SOGGA11 gives Zr3S2Te3Se [P1] (remark: doubtful: it includes the strain energy of another functional's geometry) an energy of mixing from Zr3S2Se4 and Zr3S2Te4 in the R3 structure of -1.215 meV/atom.